{"formula": "a-SiO2 (4.1 OH/nm²)", "case": "reaction O-H* + Ru(EtCp)2 → O-Ru(EtCp)* + EtCpH (Ru(EtCp)2 = bis(ethylcyclopentadienyl)ruthenium) at a full inhibitor layer of methanesulfonic acid (bound by MeSO3H + OH* → CH3SO3* + H2O; 3.4 per nm²), less one molecule per cell,, in-plane cell area 1.45 nm², pressure of the gas 10 Pa", "xc": "transition-state theory on ωB97M-V//r2SCAN+rVV10", "remark": "not checked against measurements; from a constrained structure, not a true saddle; one patch of a glass that a learned potential made; the slab has a lower form; with estimated vibrations", "log10 of the site-normalised net rate (s⁻¹) at 150 °C, parallel reactions not considered": -30.6, "log10 of the site-normalised net rate (s⁻¹) at 250 °C, parallel reactions not considered": -25.4, "log10 of the site-normalised net rate (s⁻¹) at 350 °C, parallel reactions not considered": -21.8}